Computed values

Compound	Symmetry	System	Functional	Surface energy γ [J m⁻²]
ScNbC$_{2}$(11$\bar{2}$0) surface	R$\bar{3}$m	9.5 Å film	DFT-PBEsol	3.2